DFT results

Calculations on rhombohedral GdOF with DFT-PBE yield a maximum local moment m_max of 6.80 μ_B, a saturation magnetisation μ_0M_s of 0.00 T and a ferromagnetic stabilization energy relative to the lowest competing magnetic order of -4.2 meV per magnetic atom.